Calculated properties

Q: What does r2SCAN0 give for ZnGa2STe2Se [P1] (+0.8% biaxial strain in the (100) plane)?
A: The calculated bandgap energy is 2.6 eV.

Q: What does HSE06 hybrid DFT give for Ge4SSe2Sn2Te3 [Cm]?
A: The calculated bandgap energy is 0.4 eV.

Q: What does DFT (PBEsol) give for Bi2SSeTe2 [P-1]?
A: The calculated bandgap energy is 0.0 eV.

Q: What does HISS give for S3Se2TeZn6 [P3m1]?
A: The calculated bandgap energy is 1.7 eV.

Task: estimate the DFT (PBEsol) result for Al3As4BiGa2InSb [Cm].
Answer: calculated bandgap energy 0.0 eV

Task: estimate the LDA (VWN) result for ordered GaP0.5Sb0.5 [C2/m].
Answer: calculated bandgap energy 0.0 eV

Q: What does r2SCAN meta-GGA give for CdLa4MgPt4 [C2/m]?
A: The calculated bandgap energy is 0.0 eV.

Task: estimate the HSE12s+SOC result for ordered W2.5Mo0.5Si [P-4m2].
Answer: calculated bandgap energy 0.0 eV

Task: estimate the optB88-vdW result for Ag4Au [Immm].
Answer: calculated bandgap energy 0.0 eV

Task: estimate the Hartree-Fock result for GeSc2Te4 [R-3m] ((0001) plane strained biaxially by +0.5%).
Answer: calculated bandgap energy 5.8 eV

Q: What does HSE06 hybrid DFT give for Al5Ge3Sr2 [P-4m2]?
A: The calculated bandgap energy is 0.0 eV.

Task: estimate the DFT-LDA result for thortveitite (O7Sc2Si2) [C2/m] ((100) plane strained biaxially by +3%, remaining dimensions unchanged).
Answer: calculated bandgap energy 4.1 eV

Q: What does HISS give for As3Ga6PSb2 [P3m1]?
A: The calculated bandgap energy is 0.4 eV.

Q: What does HSE06 hybrid DFT give for MgPSbSi [Cc]?
A: The calculated bandgap energy is 1.5 eV.

In experiments on unstrained O2V (P21/c), the band gap is 0.6 eV (298 K).
Q: What does PBEsol+DMFT give for paramontroseite O2V ((001) plane strained biaxially by +2%, remaining dimensions unchanged)?
A: The calculated bandgap energy is 0.0 eV.

Task: estimate the r2SCAN+SOC result for HgPbSTe [Pmm2] (constrained to the CdHgSTe lattice).
Answer: calculated bandgap energy 0.5 eV

Task: estimate the revPBE0 result for Cs2YAgBr6 [Fm-3m].
Answer: calculated bandgap energy 5.4 eV

Q: What does HSE12s give for Au8HfScZn2 [P-1] (at 4.5 GPa)?
A: The calculated bandgap energy is 0.0 eV.

Task: estimate the WC result for ordered CdS0.25Se0.75 [Pm].
Answer: calculated bandgap energy 0.5 eV

Q: What does DFT (PBEsol) give for ordered Hf0.25Zr0.75Al [Cm]?
A: The calculated bandgap energy is 0.0 eV.

Q: What does rMS-RPBEl give for ordered Pd4Te0.5S0.5 [P-4] ((001) plane strained biaxially by -2.4%)?
A: The calculated bandgap energy is 0.0 eV.

Q: What does HSE06 hybrid DFT give for AgI6InNaY [R3] ((0001) plane strained biaxially by +2%, remaining dimensions unchanged)?
A: The calculated bandgap energy is 3.3 eV.

Q: What does HSE06 hybrid DFT give for S3Se2Sn4Sr [Imm2]?
A: The calculated bandgap energy is 0.5 eV.

Q: What does HSE03 give for ZnTiGa2 [P4/mmm]?
A: The calculated bandgap energy is 0.0 eV.